Computed values

## fibrous red P [P-1], Se on P's site, site 2i at 0.29 0.37 0.33
HSE06 results
transition level above valence band (+1/0): 1.08 eV
transition level below conduction band (+1/0): 1.26 eV
transition level above valence band (0/-1): 1.83 eV
transition level below conduction band (0/-1): 0.52 eV

## zinc-blende GaSb [No. 216], Be_Ga-V_Ga complex
HSE06 results
transition level above valence band (-2/-3): 0.38 eV
transition level below conduction band (-2/-3): 0.37 eV

## BaSrCu2O4 [Amm2], (001) surface, ending in O over Sr, from the bulk band edges
HSE06 results
ionization potential: 4.47 eV

## (010)-oriented O9P3Pr surface [No. 20], top layer 2 O, then 2 P, from the bulk band edges
HSE06 results
remark: 4f levels left out
ionization potential: 11.31 eV

## TiO2 [I41/amd], S migration by the interstitial mechanism, anatase, charge +2
r²SCAN results
migration barrier (in all three dimensions): 1.11 eV

## Mn0.733Sc0.267Ni [Pm-3m], random alloy
r²SCAN results
mean nearest neighbour distances (Mn–Ni): 2.57 Å
mean nearest neighbour distances (Sc–Ni): 2.63 Å

## rutile O2Sn [No. 136], Si–vacancy pair moving on the Sn sublattice, q=-4
HSE06 results
migration barrier (along [0 0 1]): 2.16 eV
top of the highest hop in which the guest moves: 2.00 eV

## H6HfK2 [No. 189], H_i center
r²SCAN with HSE06 band edges results
transition level above valence band (+1/-1): 2.86 eV
transition level below conduction band (+1/-1): 2.03 eV

## (10-11)-oriented F6PdSrZn surface [No. 149], top layer F, then F and Pd, from the bulk band edges
HSE06 results
electron affinity: 3.68 eV

## Bi6MgO8(SO4)2 [C2], O vacancy, site 2b at 0 0.28 0.5, in the growth that favours it most
r²SCAN with HSE06 band edges results
remark: further charges may be stable
formation energy with Fermi level at valence band top (charge +2): -3.66 eV
formation energy with Fermi level at valence band top (charge +1): -0.67 eV
formation energy with Fermi level at valence band top (charge 0): 1.71 eV

## BAs, Hf migration by the interstitial mechanism, zinc-blende, charge +2
HSE06 results
remark: r2SCAN's value in the smaller cell, where this and the later corrections are taken, differs from the larger cell's by 0.24 eV; this method missed its lab check
migration barrier (in all three dimensions): 2.42 eV

## CaGeO3 [No. 88], N_O center, site (0.14, 0.47, 0.56), multiplicity 16, Wyckoff letter f
r²SCAN with HSE06 band edges results
remark: further charges may be stable
transition level above valence band (0/-1): 2.25 eV
transition level below conduction band (0/-1): 2.32 eV

## Na3AgO2 [Ibam], N on O's site
r²SCAN with HSE06 band edges results
zero phonon line (hole capture at charge -1): 1.61 eV
relaxation energy (hole capture at charge -1): 0.42 eV
mean phonon energy (hole capture at charge -1): 46 meV
lower bound on the Huang Rhys factor (hole capture at charge -1): 9.1
classical barrier to nonradiative capture (hole capture at charge -1): 0.85 eV
emission peak if radiative (hole capture at charge -1): 1.19 eV

## alpha-Ta, palladium dissolved at low concentration
r²SCAN results
remark: it replaces Ta
heat of solution from its element: -0.73 eV
heat of solution at saturation: 0.13 eV
change of volume: -4.3 Å³ per solute atom
strongest binding with a neighbouring vacancy: 0.37 eV

## (110)-oriented F5MoSn surface [No. 15], top layer Sn, then 2 F
r²SCAN+U results
outer atoms move out from slab middle (Sn): -0.10 Å

## (100)-oriented Er5Mg24 surface [No. 217], top layer Er, then 2 Mg and, on the other side, top layer 2 Mg, then 4 Mg
r²SCAN results
mean surface energy: 0.90 J/m²
mean tensile surface stress averaged over directions: 0.4 N/m